When FeCoB (Cm, No. 8) (under uniaxial strain of -0.8% in the [010] direction) is calculated with DFT-PBEsol, the density of states N(E) averaged over approximately EF ± 0.4 eV is 0.883 states/eV per atom, the degree of spin polarisation around EF is -28.84 %, the largest atomic spin magnetic moment is 1.925 μ_B, the E_strain is 0.514 meV atom⁻¹ and the axial stress under uniaxial loading (tensile positive) is -2.419 GPa.
We ran rVV10 on Ge5C7 (P3m1, No. 156) (-3% biaxial (0001) strain at constant perpendicular cell length) and found that its density of states N(E) averaged over approximately EF ± 0.4 eV is 0.145 states/eV per atom, its E_strain is 27.04 meV atom⁻¹ and its average in-plane stress (tensile positive) is -12.68 GPa.